Calculated properties

Calculations on Sc₃Ag₃Te₂Se₄ (C2/m, monoclinic) (+1.12% [001]/[010] shear strain) with HSEsol yield a calculated direct gap Eg,dir of 1.751 eV.
With PET-OMAD-S (machine-learned potential), we obtain for Ag2Sn3 (P63/mmc) an enthalpy of formation of 0.00 eV/atom.
Calculations on Mg₂LaAs₂ (P3̄m1, trigonal) with DFT-r2SCAN yield an electronic density of states near the Fermi level (within about 0.2 eV) of 0.358 states/eV per atom.
With DFT-PBEsol, we obtain for HfVSeTe₃ (Pm, monoclinic) a magnetic moment of 0.23 μB/atom.
Calculations on Sr₄Zr₄O₁₁ (Amm2, orthorhombic) with DFT-r2SCAN yield a volume per atom of 14.7 A^3/atom.
With DFT-PBEsol, we obtain for Si₃C₄ (C2/m, monoclinic) (constrained to the Ge₃C₄ lattice) an electron band mass of 0.43 m_0.
Calculations on Ag₆Cu₂Zn (Fmmm, orthorhombic) with r²SCAN+rVV10 yield a volume per atom of 15.3 A^3/atom.
Calculations on CoCuBi (F4̄3m, cubic) with DFT-PBEsol (remark: without LO-TO splitting) yield an ω_max(Γ) of 192 cm⁻¹.